First-principles data

DD-r2SCAN predicts that vanadium at an interstitial site in alpha-germanium (in its lowest form at each charge) has a relaxation volume (charge +1, Fermi level at the valence band top) of 12.4 Å³, a relaxation volume (charge +1, Fermi level at the conduction band bottom) of 20.2 Å³, a slope of the formation energy with tensile biaxial strain in the (001) plane (charge +1, Fermi level at the valence band top, minimum over orientations) of -89 meV/%, a slope of the formation energy with tensile biaxial strain in the (001) plane (charge +1, Fermi level at the valence band top, maximum over orientations) of -67 meV/%, a slope of the formation energy with tensile strain under uniaxial stress along [110] (charge +1, Fermi level at the valence band top, minimum over orientations) of -44 meV/% and a slope of the formation energy with tensile strain under uniaxial stress along [110] (charge +1, Fermi level at the valence band top, maximum over orientations) of -33 meV/%.
r2SCAN meta-GGA gives the Sn_Zn-V_Zn complex in zinc-blende ZnS (in the lowest form on its migration path) (remark: a rival form or path lies close; not checked against measurements) a relaxation volume (charge 0) of 3.4 Å³.
GGA-PBEsol predicts that a W_Fe center in α-elemental iron (remark: the same calculation in RPBE missed its lab check) has a relaxation volume of 6.0 Å³, a slope of the formation energy with tensile biaxial strain in the (110) plane of -105 meV/% and a slope of the formation energy with tensile strain under uniaxial stress along [100] of -26 meV/%.
DD-r2SCAN gives the Al_La-Si_La complex in hexagonal lanthanum(III) oxide (in its lowest form at each charge) (remark: depends on the cell's size; not checked against measurements) a relaxation volume (charge -1, Fermi level at the valence band top) of 1.3 Å³, a relaxation volume (charge -1, Fermi level at the conduction band bottom) of 0.8 Å³, a slope of the formation energy with tensile biaxial strain in the (001) plane (charge -1, Fermi level at the valence band top) of 148 meV/%, a slope of the formation energy with tensile strain under uniaxial stress along [100] (charge -1, Fermi level at the valence band top, minimum over orientations) of 13 meV/% and a slope of the formation energy with tensile strain under uniaxial stress along [100] (charge -1, Fermi level at the valence band top, maximum over orientations) of 59 meV/%.